Zr4Mn2In5 (P2/m) / DFT-PBE / magnetic moment: 0.22 μB/atom
FeNd₂O₄ (I4/mmm, #139) / PBEsol+U / magnetic moment: 1.29 μB/atom